Computed values

HSE06+D3 predicts that K2CN2 (space group C2/m) has a magnetic moment of 0.00 Bohr magnetons per atom.
DFT-HSE06 predicts that NaYCl<sub>4</sub> (space group P2/c) has a calculated lowest direct bandgap of 6.13 eV.
r2SCAN+D4 gives Nb2CSe2 (space group R-3m) a magnetic moment of 0.00 Bohr magnetons per atom.
DFT-HSE06 predicts that GeC<sub>4</sub> (space group I4<sub>1</sub>/a) has a calculated lowest direct bandgap of 3.94 eV.
r2SCAN+rVV10 gives KAg<sub>3</sub>S<sub>2</sub> (space group P-3m1) a ΔE<sub>f</sub> of -0.43 eV atom⁻¹.
DFT (LDA) gives LaRhGe (space group Pnma) a density ρ of 9.06 g cm⁻³ and a DOS(E<sub>F</sub>) of 0.27 per eV per atom.
r2SCAN+rVV10 predicts that Cs2Hg3I8 (space group Cm) has a density ρ of 5.43 g cm⁻³, an E<sub>compound</sub> − E<sub>competing</sub> phases of -1 meV atom⁻¹ and a crystal binding energy relative to isolated atoms of 1.99 eV atom⁻¹. Experimentally, Cs2Hg3I8 (Cm) has a density of 5.14 g/cm³ (single crystal).
DFT-r2SCAN gives Sc2InC (space group R-3m) a cell volume per atom of 18.5 Å^3/atom.
r2SCAN, from the optical spectrum predicts that Nb2C (space group Pnma) has a ħω_p (Drude) of 2.29 eV.
DFT-r2SCAN predicts that Cs<sub>4</sub>CdC<sub>16</sub> (space group P-3m1) has a cell volume per atom of 24.7 Å^3/atom.
DFT-r2SCAN predicts that LiBa<sub>4</sub>O<sub>3</sub> (space group R-3m) has a density ρ of 4.65 g cm⁻³, an E<sub>compound</sub> − E<sub>competing</sub> phases of 117 meV atom⁻¹, a crystal binding energy relative to isolated atoms of 4.27 eV atom⁻¹ and a DOS(E<sub>F</sub>) of 0.37 per eV per atom.
DFT-HSE06 gives Zn<sub>2</sub>SiO<sub>4</sub> (space group I-42m) a ΔE<sub>f</sub> of -2.15 eV atom⁻¹. Experiment gives Zn2SiO4 (willemite, R-3) a formation enthalpy of -1636.5 kJ/mol (298 K).
G0W0 from r2SCAN predicts that double perovskite Ca<sub>2</sub>TiSiO<sub>6</sub> has a calculated G0W0 band gap to which the spectrum is shifted of 4.71 eV and a calculated G₀W₀ gap of 4.71 eV.
DFT-r2SCAN gives Be<sub>2</sub>VO<sub>3</sub>F<sub>3</sub> (space group I2<sub>1</sub>2<sub>1</sub>2<sub>1</sub>) a density ρ of 2.19 g cm⁻³ and an E<sub>compound</sub> − E<sub>competing</sub> phases of 24 meV atom⁻¹.
phonons alone in r2SCAN, at 300 K predicts that Ba<sub>2</sub>PtIrN<sub>2</sub> (space group P4/mmm) has a r2SCAN electron mean free path at room temperature of 34.6 nm.
DFT-r2SCAN gives LiMn<sub>3</sub>N (space group Pm-3m) a current spin polarization of 0.0 %, a lowest plasma frequency ω<sub>p</sub> along any direction of 2.16 eV, an ω<sub>p</sub> (maximum over directions) of 2.16 eV, a bulk resistivity times mean free path, ρ<sub>0λ</sub> of 27.2 10⁻¹⁶ Ω m², a best-axis resistivity scaling figure of merit ρ<sub>0</sub> × λ of 27.2 10⁻¹⁶ Ω m² and a ρλ figure of merit along the least favorable axis of 27.2 10⁻¹⁶ Ω m².
DFT-r2SCAN gives Au<sub>2</sub>Sn (space group Pnma) a cell volume per atom of 20.8 Å^3/atom.
an independent-particle absorption spectrum (r2SCAN, shifted to HSE06's gap) gives Cs2VOF5 (space group I4mm) (gap: HSE06, wavelength: 247, thickness: 500) a calculated optical absorption edge minus bandgap of 0.93 eV, a spread in the absorption edge across light polarizations of 0.03 eV, an absorption coefficient at 247 nm of 0.16 per μm, a theoretical maximum solar cell efficiency for a film 500 nm thick of 0.0 % and an Abbe's number of 38.4.
an independent-particle absorption spectrum (r2SCAN, shifted to HSE06's gap) predicts that RbKWO<sub>4</sub> (space group C2/m) (gap: HSE06, wavelength: 589, thickness: 500) has a calculated optical absorption edge minus bandgap of 0.48 eV, a refractive index n (λ = 589 nm) of 1.73 and a birefringence Δn at 589 nm of 0.015.
r2SCAN+rVV10 gives RbCuO (space group Cmcm) a dn_avg/dP of 28.00 10⁻³ per GPa, a largest stress-optical coefficient of 60.52 per TPa and a max. AOFM for longitudinal acoustic waves of 202.1 10⁻¹⁵ s³/kg.
DFT-r2SCAN predicts that CsGaF4 (space group P4/mmm) has a cell volume per atom of 16.2 Å^3/atom.
DFT-PBEsol gives C15 NaPt<sub>2</sub> an electron-phonon resistivity at 300 K of 11.6 μΩ-cm.
phonons alone in PBEsol, at 300 K gives BaPd<sub>2</sub>P<sub>2</sub> (space group P4/mmm) an electron λ<sub>mfp</sub>(300 K) of 10.7 nm.
DFT-r2SCAN predicts that As<sub>3</sub>P (space group R-3m) has a cell volume per atom of 27.6 Å^3/atom.
DFT-r2SCAN gives RbSeO<sub>2</sub>F (space group P2<sub>1</sub>/m) a cell volume per atom of 20.2 Å^3/atom.
DFT-HSE06 gives orthorhombic SrSnO<sub>3</sub> (space group Pnma) a calculated electronic band gap of 3.54 eV. When it is measured, the optical gap is 4.06 eV (perovskite).
r2SCAN+rVV10 predicts that Ba<sub>4</sub>Bi<sub>2</sub>O (space group I4/mmm) has a cell volume per atom of 36.9 Å^3/atom.
r2SCAN+rVV10 gives Mg<sub>5</sub>GeSb<sub>2</sub> (space group R-3m) an electron density-of-states effective mass of 0.48 m₀, an electron effective mass in the lightest direction of 0.19 m₀, an electron effective mass in the heaviest direction of 0.21 m₀, a vertical energy gap from the conduction band edge to the next band up of 0.35 eV, a valence-band DOS effective mass of 0.50 m₀ and an effective hole mass m<sub>h</sub>* along the direction of smallest mass of 0.12 m₀.
r2SCAN+rVV10 predicts that LiSbTeO<sub>6</sub> (space group P312) has a density ρ of 5.45 g cm⁻³, an E<sub>compound</sub> − E<sub>competing</sub> phases of 5 meV atom⁻¹ and a crystal binding energy relative to isolated atoms of 4.16 eV atom⁻¹.
r2SCAN+rVV10 gives KNaGa<sub>2</sub>H<sub>8</sub> (space group R-3m) a density ρ of 2.27 g cm⁻³, an E<sub>compound</sub> − E<sub>competing</sub> phases of -6 meV atom⁻¹ and a crystal binding energy relative to isolated atoms of 2.45 eV atom⁻¹.
a learned potential, harmonic, on a structure that the potential relaxed and DFT didn't predicts that Ga(NH3)H3 (space group R3m) has a frequency of the softest zone-centre optic mode with a machine-learning interatomic potential (negative when imaginary) of 165 1/cm, a MLIP highest zone-center phonon frequency without the non-analytical correction of 3520 1/cm, a phonon ω<sub>min</sub> over cell-doubling q (ML potential, < 0 if imaginary) of 46 1/cm, a MLIP minimum phonon frequency ω<sub>min</sub> (negative if imaginary, otherwise 0) of 0 1/cm, a highest phonon wavenumber calculated with a machine-learning force field of 3525 1/cm and an average vibrational frequency calculated with a machine-learned force field of 1129 1/cm.
DFT-r2SCAN predicts that Ti<sub>2</sub>NbSn (space group Fm-3m) has a cell volume per atom of 17.8 Å^3/atom.